Calculated properties

With DD-RSH-CAM, we obtain for Li2C2 in Immm, orthorhombic a computed DD-RSH-CAM Eg(min. direct) − Eg(fundamental) of 0.06 eV. With DD-RSH-CAM with spin-orbit coupling, we obtain for InAcLi2Se4 in Ama2, orthorhombic a computed DD-RSH-CAM Eg(min. direct) − Eg(fundamental) of 0.00 eV. Calculations on AgInSi2O6 in C2/c with DD-RSH-CAM with spin-orbit coupling yield a computed DD-RSH-CAM Eg(min. direct) − Eg(fundamental) of 0.09 eV. Calculations on Ag3Sn5P6 in I-42m with DD-RSH-CAM with spin-orbit coupling yield a computed DD-RSH-CAM Eg(min. direct) − Eg(fundamental) of 0.08 eV. With DD-RSH-CAM with spin-orbit coupling, we obtain for Ba4LiSbTe3 in P3m1, trigonal a computed DD-RSH-CAM Eg(min. direct) − Eg(fundamental) of 0.49 eV. With DD-RSH-CAM with spin-orbit coupling, we obtain for Cd4Ca7Sb4Te5 in R-3m, rhombohedral a computed DD-RSH-CAM Eg(min. direct) − Eg(fundamental) of 0.11 eV. With DD-RSH-CAM with spin-orbit coupling, we obtain for SeO2 in P42/mbc a computed DD-RSH-CAM Eg(min. direct) − Eg(fundamental) of 0.32 eV. With DD-RSH-CAM with spin-orbit coupling, we obtain for Lu2O5C in Cmcm, orthorhombic a computed DD-RSH-CAM Eg(min. direct) − Eg(fundamental) of 0.00 eV. With DD-RSH-CAM with spin-orbit coupling, we obtain for OsSbS in Pbca, orthorhombic a computed DD-RSH-CAM Eg(min. direct) − Eg(fundamental) of 0.00 eV. With DD-RSH-CAM with spin-orbit coupling, we obtain for B14As3P11 in P3m1 a computed DD-RSH-CAM Eg(min. direct) − Eg(fundamental) of 1.77 eV. Calculations on CdK2Te2 in Ibam, orthorhombic with DD-RSH-CAM with spin-orbit coupling yield a computed DD-RSH-CAM Eg(min. direct) − Eg(fundamental) of 0.00 eV. Calculations on HgAg2GeS4 in Pc, monoclinic with DD-RSH-CAM with spin-orbit coupling yield a computed DD-RSH-CAM Eg(min. direct) − Eg(fundamental) of 0.00 eV. With DD-RSH-CAM with spin-orbit coupling, we obtain for Ca3GeO5 in P4/ncc a computed DD-RSH-CAM Eg(min. direct) − Eg(fundamental) of 0.00 eV. Calculations on Ta3InCdHgTl2O14 in P-1, triclinic with DD-RSH-CAM with spin-orbit coupling yield a computed DD-RSH-CAM Eg(min. direct) − Eg(fundamental) of 0.11 eV. With DD-RSH-CAM with spin-orbit coupling, we obtain for Al3InN4 in Pmn21, orthorhombic a computed DD-RSH-CAM Eg(min. direct) − Eg(fundamental) of 0.00 eV. Calculations on Zn5Te4Se in P3m1, trigonal with DD-RSH-CAM with spin-orbit coupling yield a computed DD-RSH-CAM Eg(min. direct) − Eg(fundamental) of 0.00 eV. With DD-RSH-CAM with spin-orbit coupling, we obtain for ZnBeSi2As4 in I-4, tetragonal a computed DD-RSH-CAM Eg(min. direct) − Eg(fundamental) of 0.00 eV. With DD-RSH-CAM with spin-orbit coupling, we obtain for La4O4SeS2 in Amm2, orthorhombic a computed DD-RSH-CAM Eg(min. direct) − Eg(fundamental) of 0.00 eV. Calculations on Ga2ZnGeAsP3 in Cmc21, orthorhombic with DD-RSH-CAM with spin-orbit coupling yield a computed DD-RSH-CAM Eg(min. direct) − Eg(fundamental) of 0.00 eV. With DD-RSH-CAM with spin-orbit coupling, we obtain for Zn2N4 in Pna21, orthorhombic a computed DD-RSH-CAM Eg(min. direct) − Eg(fundamental) of 0.14 eV. With DD-RSH-CAM with spin-orbit coupling, we obtain for orthorhombic GaLaO3 a computed DD-RSH-CAM Eg(min. direct) − Eg(fundamental) of 0.07 eV. Calculations on Zn2MgRb2Si2H10 in C2/c, monoclinic with DD-RSH-CAM with spin-orbit coupling yield a computed DD-RSH-CAM Eg(min. direct) − Eg(fundamental) of 0.07 eV. With DD-RSH-CAM with spin-orbit coupling, we obtain for Zn3MgSe4 in P-43m, cubic a computed DD-RSH-CAM Eg(min. direct) − Eg(fundamental) of 0.00 eV. With DD-RSH-CAM with spin-orbit coupling, we obtain for ZrAgRbSeS2 in Cmcm, orthorhombic a computed DD-RSH-CAM Eg(min. direct) − Eg(fundamental) of 0.00 eV.